At the r²SCAN+rVV10 level, the reaction P(SiH3)3(g) + Cl* → P(SiH3)2* + SiH3Cl(g) (exchange with a surface group; the two bonds swap partners) at a surface Si atom on Cl-covered Si(110) (1.25 nm² cell) (remark: includes the strain of a crowded layer) shows a zero-point correction to the adsorption energy before reaction of 0.00 eV and a zero-point correction to the reaction energy (from the separated reactants to the separated products) of 0.04 eV.

At the transition-state theory on ωB97M-V//r²SCAN+rVV10 level, the ligand transfer F* + SiCl2(CH3)2 → Cl* + SiFCl(CH3)2, which hands Cl to a top Al atom (originally bonded to 5 F) on AlF₃ in the amorphous phase (1.39 nm^2 surface supercell) (remark: r2SCAN+rVV10 missed its lab check on barriers; a higher saddle may lie on the way; one site of one small amorphous model; the barrier may be largely the molecule's release from another site) shows a log10 of the rate of crossing the barrier in s⁻¹ (from the gas at 1 Torr, per free site, 250 °C) of -3.0, a log10 of the rate of crossing the barrier in s⁻¹ (from the gas at 1 Torr, per free site, 350 °C) of -2.5, a log10 of the rate constant of crossing the barrier in s⁻¹ (from the adsorbed state, 150 °C) of -3.9, a log10 of the rate constant of crossing the barrier in s⁻¹ (from the adsorbed state, 250 °C) of -0.9 and a log10 of the rate constant of crossing the barrier in s⁻¹ (from the adsorbed state, 350 °C) of 1.2.

According to r²SCAN+rVV10, atomic N adsorbed on fluorinated monoclinic ZrO2(-111), with 18.0 F per nm² (coverage of 0.75 nm⁻²) (remark: distant slab atoms move, so it may depend on the cell's size; the surface is metastable, as it has a lower form; a bond of the surface opens) has a net Bader charge on the adsorbate of -0.42 e, a vacuum level shift on adsorption of -0.48 eV and a magnitude of the adsorbate's Hirshfeld spin moment of 0.64 μB.

At the RPBE//rev-vdW-DF2 level, an adlayer of NH on Si-terminated IrSi(011) (axes b < a < c) (1.57 nm² cell) (remark: not checked against measurements) shows a mean formation energy per adsorbate (0.6 per nm², against NH3(g) and H2(g)) of 0.93 eV.

According to ωB97M-V//ωB97X-D3(BJ), gaseous SiMeF3 (name: trifluoro(methyl)silane) (remark: the ion is at best metastable) has an adiabatic electron affinity of -0.95 eV.

At the RPBE on r²SCAN geometries level, dissolved Zn in ZrN (space group Fm-3m) (rich limits set by the pure elements or spontaneous vacancies, ignoring other compounds) (remark: not checked against measurements) shows an equilibrium activation energy of diffusion as an interstitial, from its most stable site (Zr-rich) of 6.53 eV and an equilibrium activation energy of diffusion as an interstitial, from its most stable site (N-rich) of 8.50 eV.

According to r²SCAN+rVV10, the reaction La* + SiCl4(g) → [1 Si in La's place, with 1 Cl adsorbed]* + LaCl3(g) at a top La atom (originally bonded to 6 O) on bare hexagonal La2O3(0001) (1.20 nm² cell) (remark: not checked against measurements) has a reaction energy of the conversion of -1.33 eV.

According to r²SCAN+rVV10//rev-vdW-DF2, CH₂CH(CH₂)O(ads) → CH₂CHCH₂(ads) + O(ads) on the Rh(211) surface (remark: the same calculation in rev-vdW-DF2 missed its lab check; the slab's lower magnetic state isn't used) has an activation barrier from the adsorbed reactant of 0.29 eV.

According to G0W0 from r²SCAN + r²SCAN relaxation energies, substitutional La on the C site in 4H-SiC (2b site, CN = 4 (Si), d_avg = 1.88 Å) (remark: less sure for a partly filled d or f shell; an unsure finite-size correction; the host's gap may be too narrow; not converged with the cell's size; not checked against measurements) has a transition level above valence band (+4/+3) of 0.43 eV and a transition level above valence band (+3/+2) of 1.06 eV.

According to rev-vdW-DF2, the band of the Zr-O stretch of O bonded to Hf and Zr (mixed with the skeletal bend at Hf bonded to five O; skeletal bend at Zr bonded to three Cl and two O; one mode per cell) at the reacting site after the step Hf-O-H* + ZrCl4 → Hf-O-ZrCl3* + HCl (earlier: HfCl4 binds at O-H and loses Cl as HCl, then H2O replaces the grafted group's Cl with OH, releasing HCl (three times)) on α-cristobalite SiO₂(101) with a single-silanol density of 4.9 nm⁻² (supercell cross-section 1.6 nm²) (remark: not checked against measurements; the product may have lower forms; less sure, as it couples to atoms that were held) has an infrared intensity (per cell, field normal to the surface) of 21 km/mol.

At the DFT (r2SCAN) level, the Si adatom on Si-terminated CsCl-type RuSi(111) (ideal cut, lowest-energy termination) (remark: not checked against measurements; this ideal face wouldn't be stable in equilibrium) shows an effective formation energy (against the bulk, stoichiometric crystal at 300 °C) of -0.13 eV.

At the rev-vdW-DF2//r²SCAN+rVV10 level, acetylacetone (enol) adsorbed on bare C54 TiSi₂(001) surface (simulation cell cross-section 1.57 nm²) (remark: not checked against measurements; the slab has a lower form) shows a molecular adsorption energy (negative if bound) of -2.29 eV.